In₃Ga₃SeTe₅ [#8], neutral gallium antisite on the indium site (Ga_In) (site 1 of 3), vs. pure elements, 36 atoms/cell by OFR2 (remark: doubtful: it includes the strain energy of another functional's geometry) -> formation energy E_f 0.0 eV
BaIrPtO₆ [#149], neutral oxygen vacancy (V_O), vs. pure elements, 27 atoms/cell by HSE06 (remark: doubtful: it includes the strain energy of another functional's geometry) -> formation energy E_f 2.5 eV
MgLa₂Au₃Ga₄ [#115], neutral gallium vacancy (V_Ga) (site 3 of 3), vs. pure elements, 30 atoms/cell by PET-MAD-S 1.6 (machine-learned potential) -> formation energy E_f 1.3 eV
Co6BGe2 [P-62m], neutral Co-on-Ge antisite, 27-atom cell, from the pure elements by MACE-MPA-0 (machine-learned potential) -> formation energy E_f 0.7 eV
Sc3ZrGa12 [P4/mmm], neutral Ga vacancy (site 2 of 5), 32-atom cell, from the pure elements by PBEsol (remark: doubtful) -> formation energy E_f 0.8 eV
ZrTi2VN4 [F222], neutral V vacancy, 32-atom cell, from the pure elements by PBEsol -> formation energy E_f 1.4 eV
Sc₅In₂Al [#139], neutral indium vacancy (V_In), vs. pure elements, 32 atoms/cell by SevenNet-l3i5 (machine-learned potential) -> formation energy E_f 1.5 eV
Au2Zn2Al [P2/c], neutral Zn vacancy (12-fold site), 30-atom cell, from the pure elements by BEEF-vdW (remark: doubtful) -> formation energy E_f 0.6 eV
Pd₅CdP [#123], neutral nitrogen interstitial (Nᵢ), vs. pure elements, 28 atoms/cell by PBEsol -> formation energy E_f 2.3 eV
Sc₄SnBiN₂ [#187], neutral tin antisite on the scandium site (Sn_Sc) (site 1 of 2), vs. pure elements, 32 atoms/cell by r²SCAN -> formation energy E_f 4.4 eV
ScIr₂NiB [#123], neutral scandium vacancy (V_Sc), vs. pure elements, 30 atoms/cell by r²SCAN -> formation energy E_f 5.5 eV
ZrTi₂GeO₈ [#21], neutral titanium antisite on the zirconium site (Ti_Zr), vs. pure elements, 72 atoms/cell by OFR2 (remark: doubtful: it includes the strain energy of another functional's geometry) -> formation energy E_f 0.6 eV
Ba₂SrPbSe₄ [#10], neutral selenium vacancy (V_Se) (next to 3 Ba, 2 Pb and 1 Sr), vs. pure elements, 32 atoms/cell by PET-OMat-S (machine-learned potential) -> formation energy E_f 3.6 eV
ScFeIrRh [#216], neutral iridium vacancy (V_Ir), vs. pure elements, 32 atoms/cell by SevenNet-0 (machine-learned potential) -> formation energy E_f 1.0 eV
Cu6TaVTe8 [P-4m2], neutral Te vacancy (next to 3 Cu and 1 Ta), 32-atom cell, from the pure elements by PBEsol -> formation energy E_f 3.5 eV
ordered Ge₁.₅Si₁.₅C [#25], neutral silicon vacancy (V_Si) (site 1 of 3), vs. pure elements, 32 atoms/cell by r²SCAN -> formation energy E_f 0.5 eV
BaMnS₂O₈ [#148], neutral oxygen vacancy (V_O) (3-fold site), vs. pure elements, 36 atoms/cell by r2SCAN+rVV10 (remark: doubtful: it includes the strain energy of another functional's geometry) -> formation energy E_f 3.2 eV
LaCu₂Ga₃ [#191], neutral copper vacancy (V_Cu), vs. pure elements, 36 atoms/cell by r²SCAN -> formation energy E_f 0.3 eV
ordered Ta₁.₇₅Nb₀.₂₅C [#156], neutral tantalum vacancy (V_Ta) (site 7 of 7), vs. pure elements, 48 atoms/cell by PBEsol -> formation energy E_f 5.4 eV
LaAu₆ [#15], neutral lanthanum vacancy (V_La), Au-rich limit, 28-atom supercell by PBEsol -> formation energy E_f 1.3 eV
Hf2NiSi2 [P4/mbm], neutral Ni vacancy, 30-atom cell, from the pure elements by r2SCAN+rVV10 (remark: doubtful: it includes the strain energy of another functional's geometry) -> formation energy E_f 2.9 eV
CrPt₂ [#69], neutral chromium antisite on the platinum site (Cr_Pt), Cr-rich limit, 36-atom supercell by MACE-MPA-0 (machine-learned potential) -> formation energy E_f 0.1 eV
TmNiSb [F-43m], neutral Sb-on-Ni antisite, 24-atom cell, from the pure elements by SevenNet-l3i5 (machine-learned potential) -> formation energy E_f 3.1 eV
ordered ZnSe₀.₇₅Te₀.₂₅ [#38], neutral zinc vacancy (V_Zn) (next to 2 Se and 2 Te), vs. pure elements, 32 atoms/cell by PET-OMat-S (machine-learned potential) -> formation energy E_f 2.3 eV
Ca2Rh3CuSb4 [P-4m2], neutral Sb vacancy (site 2 of 3), 30-atom cell, from the pure elements by PBEsol -> formation energy E_f 1.9 eV
RuCuZn₂ [#123], neutral copper vacancy (V_Cu), vs. pure elements, 32 atoms/cell by PET-MAD-S 1.6 (machine-learned potential) -> formation energy E_f 0.9 eV
Cd2OS [P3m1], neutral Cd vacancy (next to 3 O and 1 S), 36-atom cell, from the pure elements by AM05 -> formation energy E_f 3.7 eV
Ti6GaSn2 [P31m], neutral H interstitial, 27-atom cell, from the pure elements by rev-vdW-DF2 (remark: doubtful: it includes the strain energy of another functional's geometry) -> formation energy E_f -0.7 eV
Mg₂Cd₂S₃Te [#65], neutral sulfur vacancy (V_S) (next to 4 Cd and 2 Mg), vs. pure elements, 32 atoms/cell by r2SCAN-L (remark: doubtful: it includes the strain energy of another functional's geometry) -> formation energy E_f 2.7 eV
Sr₅AgO₆ [#12], neutral oxygen vacancy (V_O) (site 1 of 2), vs. pure elements, 36 atoms/cell by PBEsol -> formation energy E_f 2.2 eV
In₃PAsSb [#6], neutral phosphorus antisite on the arsenic site (P_As) (site 2 of 2), vs. pure elements, 24 atoms/cell by OFR2 (remark: doubtful: it includes the strain energy of another functional's geometry) -> formation energy E_f 0.1 eV
Ca2Ag4ZnGa3 [P-4m2], neutral Ag vacancy (site 3 of 3), 30-atom cell, from the pure elements by LDA (remark: doubtful: it includes the strain energy of another functional's geometry) -> formation energy E_f 0.9 eV